Cu2BeGeS4 in I-42m, tetragonal; DFT-HSE06; calculated least direct gap 1.73 eV; calculated band gap with spin-orbit coupling 1.64 eV; density 4.03 g/cm³; energy above competing phases 18 meV/atom
Sc2Pt2BiSb in F-43m, cubic; DFT-HSE06; calculated least direct gap 0.47 eV; calculated band gap with spin-orbit coupling 0.30 eV; density 10.27 g/cm³; energy above competing phases 3 meV/atom